Calculated properties

[DFT (LDA)] SnGeSb4Te2S6 in Cm: formation energy = -0.28 eV/atom
[vdW-DF] Sr2AgO4 in I4/mmm, #139: formation energy = -1.83 eV/atom
[MACE-MPA-0 (machine-learned potential)] TiIrO4 in Cmmm, #65: formation energy = -1.95 eV/atom
[r2SCAN+D3(BJ)] ordered Sb2S1.5Te1.5 in C2/m, #12, isolated sheet, 1-layer slab (remark: doubtful: it includes the strain energy of another functional's geometry): formation energy = -0.14 eV/atom
[SCAN] LaYNb2O8 in P2, #3 (remark: doubtful: it includes the strain energy of another functional's geometry): formation energy = -3.41 eV/atom
[SevenNet-0 (machine-learned potential)] LaYP2O8 in I-4m2: formation energy = -3.05 eV/atom
[SevenNet-0 (machine-learned potential)] wurtzite BeTe: formation energy = -0.39 eV/atom
[PET-OMat-S (machine-learned potential)] CoNiCu2 in Cm: formation energy = 0.09 eV/atom
[DFT (LDA)] Ag8SO3 in F-43m, #216: formation energy = -0.03 eV/atom
[rev-vdW-DF2] ordered WGe0.5Si1.5 in P4mm, #99 (remark: doubtful: it includes the strain energy of another functional's geometry): formation energy = -0.21 eV/atom
[r2SCAN+rVV10] Cd4P6ICl in C2 (remark: doubtful: it includes the strain energy of another functional's geometry): formation energy = -0.42 eV/atom
[vdW-DF-cx] wurtzite InN in P63mc, #186 (remark: doubtful: it includes the strain energy of another functional's geometry): formation energy = -0.14 eV/atom; vs measured: formation enthalpy -4.8 kcal/mol (298 K)